Calculated properties

Ni8NbZr7BAs7 (Pm, monoclinic) was studied in DFT (PBEsol), where its shear modulus equals 86 GPa and its Young modulus equals 222 GPa.
Pt7Mn8Si (I4/mmm, tetragonal) was studied in r2SCAN meta-GGA, where its shear modulus equals 77 GPa and its Young modulus equals 200 GPa.
The (010) facet of Fe7Mn2Si3 (P-1, triclinic) was studied in RPBE (remark: on the MnFe side of (010), next to Mn, at a higher saddle than the lowest, with the bond at 1.19 Å), where its transition-state energy ETS for dissociative adsorption of N2 with the RPBE functional equals 0.24 eV.
Within r2SCAN+rVV10, InCd3AgTeSe4 (Cm, monoclinic) is found to have a V/N of 29.3 Å³/atom.